1. Cd2RuZr6 (P-62m, hexagonal): DFT (r2SCAN) volume per atom 21.7 Å3/atom
2. CoHg4Y5 (P4/mmm, tetragonal): DFT (r2SCAN) D_calc 8.927 g/cc, avg. NN distance rNN 3.144 angstrom, lattice parameter a 3.621 angstrom, lattice parameter c 18.53 angstrom, mean radius of the first coordination shell around the mercury site 3.316 angstrom
3. BaIrGa2 (P63/mmc): hybrid DFT (HSE06) theoretical band gap 0.00 eV
4. Pb5Sn2Te7 (Immm, orthorhombic): SOGGA (remark: doubtful: it includes the strain energy of another functional's geometry) formation energy -0.31 eV atom⁻¹
5. MgTa2O6 (P42/mnm), -1.5% biaxial strain in the (001) plane: hybrid DFT (HSE06) relative change in the (001) interplanar spacing 0.956 %
6. OSSb (I4/mmm, tetragonal), under 6 GPa: DFT (r2SCAN) volume change -6.285 %
7. AgCu4Sn (F-43m): DFT (LDA) formation energy 0.01 eV atom⁻¹
8. BeMg2Te3 (Cmc2_1, orthorhombic): DFT-PBEsol formation energy -0.64 eV atom⁻¹
9. AgCo (R-3m, rhombohedral): DFT-PBEsol theoretical band gap 0.00 eV
10. Cs2O6PtTe (P-3m1, trigonal): DFT-PBEsol compression modulus 35 GPa
11. AlAs5B2Ga2 (P1, triclinic): MACE-MPA-0 (machine-learned potential) volume per atom 19.4 Å3/atom
12. Pt2PdFe9 (P4/mmm): vdW-DF2 net magnetization 1.88 μB/atom